First-principles data

1. LuCo$_{2}$Ge$_{2}$ [Fmmm]: r²SCAN lattice constant a 5.482 Å, lattice constant b 5.483 Å, lattice constant c 9.995 Å, density 9.687 g/cm³, mean distance to the nearest neighbour 2.444 Å, mean distance from Lu to its 16 nearest neighbours 3.089 Å
2. SrCa2NSb [P4/mmm]: r²SCAN volume 24.5 Å³/atom
3. Ga4InSb5 [Imm2]: GGA-PBEsol (remark: without LO-TO splitting) highest zone-center phonon frequency 215 cm-1
4. Mo6RuAl [Pm-3]: r²SCAN (remark: doubtful) phonon-limited resistivity at 300 K 197.0 μΩ cm